mBJ run on rubidium lead oxide (Rb₂PbO₃) [Cmc2₁], (001) biaxial strain, ε_∥ = -3%, ε_⊥ = 0 finished: calculated smallest direct gap = 2.695 eV
HSE06 run on lanthanum yttrium oxide (LaYO₃) [P3m1] finished: calculated smallest direct gap = 6.008 eV
vdW-DF-C09 run on La3BiO4Cl4 [I4mm] finished: calculated smallest direct gap = 3.901 eV
HSE06 run on WS2, sheet, +2% biaxial strain in its plane finished: calculated smallest direct gap = 2.119 eV
PBEsol run on CdZn₂SSe₂ [P3m1], at p = 1 GPa finished: calculated smallest direct gap = 1.151 eV
HSE06@PBE run on hafnium zirconium oxide (HfZr₃O₈) [Amm2], +1.5% [100] uniaxial strain, lateral dimensions fixed finished: calculated smallest direct gap = 6.170 eV
PBE run on B2 cesium bromide finished: calculated smallest direct gap = 4.459 eV [experimental value: band gap = 7.3 eV (CsCl type, mostly low-temperature values)]
PBE+D3(BJ) run on WMo3S8 [P-6m2], +1.5% uniaxial strain along [11-20] finished: calculated smallest direct gap = 1.507 eV
GW (G0W0@PBE) run on KYOS [Pmm2] finished: calculated smallest direct gap = 3.232 eV
PBE0@PBE run on lanthanum lutetium aluminum oxide (LaLuAl₂O₆) [P3̄m1] finished: calculated smallest direct gap = 6.224 eV
LDA run on aluminum niobate (AlNbO₄) [P4̄m2], at p = 5 GPa finished: calculated smallest direct gap = 2.202 eV
optB86b-vdW run on Cd3F2Br2Cl2 [Fmmm], +2% uniaxial strain along [010], other dimensions held finished: calculated smallest direct gap = 2.138 eV